Calculated properties

compound; symmetry; case; functional; remark; κL along a in a single 100 nm grain [W/mK]; grain-interior phonon thermal conductivity parallel to b at 100 nm grain size [W/mK]; c-axis lattice thermal conductivity of a single 100 nm grain [W/mK]
Sc4SbN3; P63/mmc; at a temperature of 600 K; DFT (r2SCAN); "metallic, and in good metals electrons carry most of the heat; the lattice part leaves out scattering by electrons, so may be too high"; 5.6; 5.6; 1.3
Ca2H3Br; P-3m1; at 300 K; DFT (r2SCAN); -; 2.0; 2.0; 1.4